Simulation summary

According to HSE06 on r²SCAN geometries, an O atom (bonded to 2 In and 1 Ga; 2.78 Å from the defect) at an O vacancy holding one H (charge +1; as H on metal; the missing O was bonded to 3 In; nearest metals In at 2.0 Å, In at 2.2 Å, In at 2.2 Å, Ga at 3.0 Å and Zn at 3.1 Å) in amorphous InGaZnO_x (In/Ga/Zn molar ratio 4/2/3) (remark: such values missed their lab check; a learned potential made the glass) has an oxygen-17 quadrupolar coupling C_Q of 6.25 MHz. At the LAK with a full core hole on r²SCAN geometries level, an O atom (neighbours Ga at 1.85 Å (which has 4 O), Zn at 1.89 Å (4 O), In at 2.10 Å (5 O)) in a-InGaZnO4 (low density, 5.53 g/cc) (non-defective cell, melt-quench realization 3, spectrum broadened by 1 eV, photon energies calibrated using the experimental ZnO peak) (remark: such values missed their lab check; a learned potential made the glass) shows an onset energy of the oxygen K-edge NEXAFS spectrum at the 0.25 Mb level of 532.01 eV, a center of gravity of the O K-edge absorption from 528 to 548 eV of 538.53 eV and an O K-edge absorption peak energy (single peak) of 534.3 eV. At the ωB97X-D3(BJ) level, gaseous Nb(vinyl)F4⁻ (doublet, anion of: tetrafluoro(vinyl)niobium) shows a zero-point vibrational energy of 1.327 eV. At the ωB97M-V/SMD//B3LYP-D4 with no outer waters level, [TeO2(HO2)(OH)3]²⁻ in aqueous solution (octahedral, singlet, ligand bound by 1 O, protonated at O; ligand, in any protonation state: peroxide) shows an E(HOMO) of -9.188 eV, an orbital energy of the possibly diffuse LUMO of 0.330 eV, an implicit solvation energy of -910.1 kJ/mol and a magnitude of the dipole moment with the center of mass as origin of 5.64 D. At the DD-PBE0 on HSE06 geometries level, a missing boron atom neighboring a missing nitrogen atom in h-BN (space group P63/mmc, #194) (at the measured lattice, charge -1, spin 1/2, about C2v symmetry, nucleus: B with 3 N at 1.40 to 1.50 Å, 1.4 Å from the atom with the most spin, mean of 2 alike) shows an a_iso(¹¹B) of 13.0 MHz, a dipolar hyperfine coupling T of ¹¹B (A∥ = a_iso + 2T) of 5.28 MHz, a C_Q(¹¹B) of 3.43 MHz and a Voronoi atomic spin population ρ of 0.012 electrons. At the PBEsol + Landauer transport level, solute Mg at the Σ11 (332) [1-10] symmetric tilt boundary of a bcc Mo bicrystal (occupying Mo lattice sites, 4.3 solutes per nm²) (remark: the same calculation in r2SCAN missed its lab check on pure metals' clean boundaries; the solute changed the boundary's structure; may not be converged) shows a change in specific resistance relative to the clean grain boundary of -0.029 fΩ m², a resistance–area product (RA) of 0.856 fΩ m², an average probability of electron reflection of 51.6 % and a Landauer–Büttiker conductance per unit area of 0.6029 ×10¹⁵ S/m². At the r²SCAN+rVV10 level, the etch step *OH + *OH → *O + H2O(g) (H2O forming from OH and a neighbouring OH; once the site has reacted with 2 HBr) on bare MgO(100) (1.41 nm² cell) (remark: the initial surface may have a lower form) shows an E_HOMO − E_vac of the slab before reaction of -6.78 eV and a lowest unoccupied orbital energy of the initial slab on the absolute vacuum scale of -3.00 eV. According to PBE0-D3(BJ) on r²SCAN+rVV10 geometries, the reaction Si-O + HCl → Si-Cl + H-O of one molecule with one Si-O bond in fluorosilicate glass (SiOF) with 7 atomic percent fluorine (model composition Si36F8O68) (one representative site, d(Si–O) = 1.6 Å, ∠Si–O–Si = 136°, attacked Si bound to 3 O + 1 F, leaving O to 2 Si) (remark: not checked against measurements; the glass is a bond-switching model) has an energy of the pre-reaction complex relative to the gas-phase molecule and the bare glass of 0.93 eV. According to GGA-PBEsol, a 4-atom Ti cluster on bare β-Mo2N(001) (lowest flat-lying form) has a shortest Ti-Ti distance in the cluster of 2.73 Å, a shortest distance to a surface N atom of 1.99 Å, a cluster net charge from Bader analysis of 2.48 e, a Hirshfeld-partitioned net spin moment on the supported cluster of 0.0 μ_B and an E_adh (vs. isolated cluster at its as-adsorbed geometry, positive if bound) of 14.33 eV. At the r²SCAN level, crystalline germanium (Fd-3m) with 3.4×10²⁰ cm⁻³ of arsenic impurities occupying 0.781% of the lattice sites (periodic arrangement of neutral dopant atoms, undoped bulk r2SCAN cell dimensions, without spin-orbit coupling, E_CBM evaluated at L) (remark: the same calculation in HSE06 missed its lab check) shows a Moss–Burstein shift from rigid-band filling of the pure host to the same electron concentration of 0.373 eV, a m*_e,opt of the undoped host in the RBA at matched carrier density of 0.146 m_e and an unscreened free-carrier plasma energy from rigid filling of the undoped host's conduction bands to the same electron concentration of 1.80 eV. At the r²SCAN+rVV10 level, the reaction O-H* + MoF6 → O-MoF5* + HF on Cu2O(100) with 5.6 bridging OH/nm² (model of native copper oxide) (cell footprint 1.43 nm²) (remark: not checked against measurements) shows an energy change of reaction from isolated reactants to adsorbed products of -2.19 eV. According to transition-state theory on HSE06-D3(BJ)//r²SCAN+rVV10, the reaction Ge-H* + Ge2H6 → Ge-GeH3* + GeH4 on hydrogen-passivated Si0.5Ge0.5(100)-(2×1) surface with a single H on every dimer atom (cell footprint 1.22 nm², gas pressure set to 10 Pa) (remark: r2SCAN+rVV10 missed its lab check on sticking probabilities; one random arrangement of the alloy; with estimated vibrations) has a log10 of the net turnover frequency in s⁻¹ at 150 °C, neglecting competing reactions of -20.7, a log10 of the net turnover frequency in s⁻¹ at 250 °C, neglecting competing reactions of -16.6, a log10 of the net turnover frequency in s⁻¹ at 350 °C, neglecting competing reactions of -13.8 and a log10 of the net turnover frequency in s⁻¹ at 450 °C, neglecting competing reactions of -11.8.